Computed values

Compound & Space group & Functional & Remark & LO(Γ) frequency [cm⁻¹] \\
\hline
berndtite (SnS2) & No. 164 & PBE+D3 & the highest of several in any direction & 348 \\